| formula | space group | functional | remark | bulk modulus divided by modulus of rigidity | compressional wave velocity [km/s] | transverse elastic wave velocity v_t [km/s] | mean sound velocity v_m [km/s] | T_D [K] | minimum lattice thermal conductivity [W/(m·K)] |
|---|---|---|---|---|---|---|---|---|---|
| Fe₂Co | Cmcm | r2SCAN | metallic, and in good metals electrons carry most of the heat | 1.81 | 6.40 | 3.61 | 4.01 | 530 | 1.5 |